Computed values

r²SCAN+U run on Cs2UIBr5 in I4mm finished: mean Cs Bader volume = 41.9 Å^3, mean U Bader volume = 20.2 Å^3, mean I Bader volume = 50.7 Å^3, mean Br Bader volume = 42.7 Å^3
r2SCAN run on RuMg2Si in No. 194 finished: mean Mg Bader volume = 6.5 Å^3, mean Ru Bader volume = 34.1 Å^3, mean Si Bader volume = 20.1 Å^3
r2SCAN run on Ba2TmCu3O7 in Pmmm finished: mean Ba Bader volume = 21.7 Å^3, mean Tm Bader volume = 11.7 Å^3, mean Cu Bader volume = 10.3 Å^3, mean O Bader volume = 12.0 Å^3
r²SCAN+rVV10 run on Cs2KTlO3 in C2/m finished: mean Cs Bader volume = 33.5 Å^3, mean K Bader volume = 19.6 Å^3, mean Tl Bader volume = 20.6 Å^3, mean O Bader volume = 18.4 Å^3
r²SCAN+U run on h-MnLiBO3 finished: mean Li Bader volume = 3.0 Å^3, mean Mn Bader volume = 11.0 Å^3, mean B Bader volume = 1.6 Å^3, mean O Bader volume = 14.9 Å^3
r2SCAN run on BaAu11Sn in C2/m finished: mean Ba Bader volume = 23.9 Å^3, mean Au Bader volume = 20.2 Å^3, mean Sn Bader volume = 17.5 Å^3
r²SCAN+rVV10 run on MnSrBaS3 in No. 62 finished: mean Ba Bader volume = 26.5 Å^3, mean Sr Bader volume = 18.8 Å^3, mean Mn Bader volume = 13.3 Å^3, mean S Bader volume = 31.1 Å^3
r2SCAN run on Sn5Ni5Nb4 in No. 82 finished: mean Nb Bader volume = 15.6 Å^3, mean Ni Bader volume = 16.4 Å^3, mean Sn Bader volume = 23.2 Å^3
r2SCAN run on MgGd in No. 123 finished: mean Gd Bader volume = 28.8 Å^3, mean Mg Bader volume = 27.7 Å^3
r2SCAN run on MgCa2 in No. 63 finished: mean Ca Bader volume = 22.9 Å^3, mean Mg Bader volume = 53.1 Å^3
r2SCAN run on LaNi3CuZn in P2/m finished: mean La Bader volume = 20.1 Å^3, mean Ni Bader volume = 13.6 Å^3, mean Cu Bader volume = 14.1 Å^3, mean Zn Bader volume = 13.7 Å^3
r2SCAN run on Mg(NO3)3 in Cc finished: mean Mg Bader volume = 4.8 Å^3, mean N Bader volume = 5.5 Å^3, mean O Bader volume = 15.4 Å^3
r2SCAN run on BaSi in Pnma finished: mean Ba Bader volume = 30.6 Å^3, mean Si Bader volume = 31.9 Å^3
r2SCAN run on Y5Pd2In4 in Pbam finished: mean Y Bader volume = 17.2 Å^3, mean Pd Bader volume = 26.5 Å^3, mean In Bader volume = 32.3 Å^3
r2SCAN run on SnAuSm in No. 186 finished: mean Sm Bader volume = 19.4 Å^3, mean Au Bader volume = 27.6 Å^3, mean Sn Bader volume = 25.9 Å^3
r2SCAN run on Ir3Sc2Ge in No. 166 finished: mean Sc Bader volume = 10.7 Å^3, mean Ir Bader volume = 21.2 Å^3, mean Ge Bader volume = 13.3 Å^3
r2SCAN run on SnPtIrSc in No. 216 finished: mean Sc Bader volume = 9.7 Å^3, mean Ir Bader volume = 22.0 Å^3, mean Pt Bader volume = 21.2 Å^3, mean Sn Bader volume = 15.9 Å^3
r2SCAN run on BaTe4O9 in No. 15 finished: mean Ba Bader volume = 24.7 Å^3, mean Te Bader volume = 18.8 Å^3, mean O Bader volume = 15.6 Å^3
r²SCAN+rVV10 run on C15H19ClN2Pd in No. 2 finished: mean N Bader volume = 10.9 Å^3, mean H Bader volume = 6.3 Å^3, mean Pd Bader volume = 18.7 Å^3, mean C Bader volume = 10.3 Å^3, mean Cl Bader volume = 31.1 Å^3
r²SCAN+rVV10 run on Cd3NaRbS4 in No. 8 finished: mean Rb Bader volume = 28.8 Å^3, mean Na Bader volume = 10.0 Å^3, mean Cd Bader volume = 21.3 Å^3, mean S Bader volume = 33.5 Å^3
r2SCAN run on Ga5HfSc4 in No. 123 finished: mean Sc Bader volume = 12.3 Å^3, mean Hf Bader volume = 16.6 Å^3, mean Ga Bader volume = 23.7 Å^3
r2SCAN run on NbDyO4 in No. 15 finished: mean Dy Bader volume = 12.7 Å^3, mean Nb Bader volume = 9.6 Å^3, mean O Bader volume = 12.8 Å^3
r²SCAN+rVV10 run on Cs3InI4 in Cmmm finished: mean Cs Bader volume = 41.7 Å^3, mean In Bader volume = 36.2 Å^3, mean I Bader volume = 60.9 Å^3
r2SCAN run on WFeNi2 in I-4m2 finished: mean W Bader volume = 14.1 Å^3, mean Fe Bader volume = 10.8 Å^3, mean Ni Bader volume = 11.2 Å^3
r2SCAN run on CaCu5-type Co5Th finished: mean Th Bader volume = 20.3 Å^3, mean Co Bader volume = 12.9 Å^3
r2SCAN run on Mn3Pt12Sn in P4/mmm finished: mean Mn Bader volume = 9.6 Å^3, mean Pt Bader volume = 16.9 Å^3, mean Sn Bader volume = 13.3 Å^3
r2SCAN run on Zr2Pd3Au3 in R32 finished: mean Zr Bader volume = 12.9 Å^3, mean Pd Bader volume = 17.8 Å^3, mean Au Bader volume = 20.1 Å^3
r2SCAN run on CuIrTi2 in No. 63 finished: mean Ti Bader volume = 9.7 Å^3, mean Ir Bader volume = 23.7 Å^3, mean Cu Bader volume = 15.3 Å^3
r2SCAN run on AlCu3La4 in No. 25 finished: mean La Bader volume = 27.3 Å^3, mean Cu Bader volume = 24.3 Å^3, mean Al Bader volume = 26.1 Å^3
r2SCAN run on Tl11Cd2Cs5 in No. 38 finished: mean Cs Bader volume = 46.4 Å^3, mean Cd Bader volume = 21.9 Å^3, mean Tl Bader volume = 38.9 Å^3
r²SCAN+U run on CrMg30CaO32 in No. 123 finished: mean Ca Bader volume = 9.8 Å^3, mean Mg Bader volume = 4.5 Å^3, mean Cr Bader volume = 9.3 Å^3, mean O Bader volume = 14.2 Å^3
r2SCAN run on MgGa2As2 in P2/m finished: mean Mg Bader volume = 6.9 Å^3, mean Ga Bader volume = 17.7 Å^3, mean As Bader volume = 31.2 Å^3